Compound, Symmetry, Case, Functional, Remark, Average volume per atom [Å^3/atom]
MgTiAg4, #65, -0.75% uniaxial strain along [100], EAM (force field), doubtful: it relaxed to a cell whose proportions differ from the given one's by over 8%, 18.3